First-principles data

HSE03 gives a two-dimensional structure of WSSe (remark: doubtful) an electron affinity of 3.88 eV.
DFT (PBEsol) gives WO3 in Pm-3m (-2% uniaxial strain along [110]) (remark: without LO-TO splitting) a highest zone-center phonon frequency of 598 cm⁻¹.
DFT (r2SCAN) gives Ru4GeSi3 in R3 (-4.5% biaxial strain in the (0001) plane) a strain normal to the (0001) plane of 3.397 %.
DFT (PBEsol) predicts that Ga2Al7P3As6 in No. 8 (-4.5% uniaxial deformation along [100]) has a lattice constant a of 6.555 Å, a lattice constant b of 12.10 Å, a lattice constant c of 9.776 Å, a density of 3.732 g/cm³, a mean distance to the nearest neighbour of 2.384 Å and a shortest distance from As to its first shell of neighbours of 2.405 Å.